{"formula": "reaction Ru(dmpd)* + H* → Ru* + Hdmpd* on Ru(10-11)", "case": "Hdmpd: 2,4-dimethyl-1,3-pentadiene, dmpd: 2,4-dimethylpentadienyl", "xc": "harmonic transition-state theory on rev-vdW-DF2", "remark": "this method missed its lab check on barriers; close to its periodic image, so may depend on the cell's size; the saddle is only one stage's, and another may be higher; DFT didn't follow the whole path; an earlier saddle may be higher", "log10 of the forward rate constant in s⁻¹ (200 °C, per site at unit coverages)": -1.6, "log10 of the forward rate constant in s⁻¹ (300 °C, per site at unit coverages)": 1.0, "log10 of the forward rate constant in s⁻¹ (400 °C, per site at unit coverages)": 2.8, "log10 of the backward rate constant in s⁻¹ (300 °C, per site at unit coverages)": 6.0}
{"formula": "SiHCl3* → SiCl3* + H* on Mo(111)", "xc": "harmonic transition-state theory on r2SCAN+rVV10//rev-vdW-DF2", "remark": "the same calculation in rev-vdW-DF2 missed its lab check on barriers; it probably has a faster way to split; the saddle is mainly another motion than the bond's breaking; further bonds break past the saddle", "log10 of the forward rate constant in s⁻¹ (200 °C)": 12.4, "log10 of the forward rate constant in s⁻¹ (300 °C)": 12.5, "log10 of the forward rate constant in s⁻¹ (400 °C)": 12.5, "log10 of the backward rate constant in s⁻¹ (300 °C, per site at unit coverages)": -10.7, "log10 of the reaction probability per collision from the gas (300 °C)": 0.0}